| Crystal | Symmetry | Case | Functional | Result |
|---|---|---|---|---|
| Y2Ni2CGe2 | C2/m | - | PBEsol+DMFT | largest lasting moment of a d shell in the paramagnet 0.067 μB; largest instantaneous moment of a d shell 1.047 μB; mass enhancement of the quasiparticles 1.119 |
| V2Cr2Al5 | Immm | -1% biaxial strain in the (001) plane | PBEsol+DMFT | largest lasting moment of a d shell in the paramagnet 1.100 μB; largest instantaneous moment of a d shell 2.295 μB; mass enhancement of the quasiparticles 1.851 |
| CaBi3Fe3TiO12 | R3 | - | PBEsol+DMFT | largest lasting moment of a d shell in the paramagnet 4.692 μB; largest instantaneous moment of a d shell 4.721 μB |
| RuCoNi2Al4 | Amm2 | - | PBEsol+DMFT | largest lasting moment of a d shell in the paramagnet 0.279 μB; largest instantaneous moment of a d shell 1.342 μB; mass enhancement of the quasiparticles 1.344 |
| Ba3NiO4 | R-3c | +1% biaxial strain in the (0001) plane, other dimensions held | PBEsol+DMFT | largest lasting moment of a d shell in the paramagnet 1.879 μB; largest instantaneous moment of a d shell 1.924 μB |
| MnCo2In3 | P4/mmm | - | PBEsol+DMFT | largest lasting moment of a d shell in the paramagnet 3.149 μB; largest instantaneous moment of a d shell 3.373 μB |
| BaRuO4 | I41/a | with the lattice vectors of CaRuO4 | PBEsol+DMFT | largest lasting moment of a d shell in the paramagnet 1.223 μB; largest instantaneous moment of a d shell 1.924 μB |
| Ni3Au4 | I4/mmm | [100] axis strained uniaxially by +2.4% | PBEsol+DMFT | largest lasting moment of a d shell in the paramagnet 0.381 μB; largest instantaneous moment of a d shell 1.023 μB; mass enhancement of the quasiparticles 2.425 |
| Pb2RuTaO6 | P4/mmm | under 5 GPa pressure | PBEsol+DMFT | largest lasting moment of a d shell in the paramagnet 0.505 μB; largest instantaneous moment of a d shell 1.344 μB; mass enhancement of the quasiparticles 1.746 |
| LaVGeN | P4/nmm | - | PBEsol+DMFT | largest lasting moment of a d shell in the paramagnet 0.328 μB; largest instantaneous moment of a d shell 1.942 μB; mass enhancement of the quasiparticles 1.267 |
| Mn6Ga2Al | C2/m | - | PBEsol+DMFT | largest lasting moment of a d shell in the paramagnet 3.257 μB; largest instantaneous moment of a d shell 3.479 μB |
| Ni3Cu2Al | C2/m | - | PBEsol+DMFT | largest lasting moment of a d shell in the paramagnet 0.073 μB; largest instantaneous moment of a d shell 0.966 μB; mass enhancement of the quasiparticles 1.342 |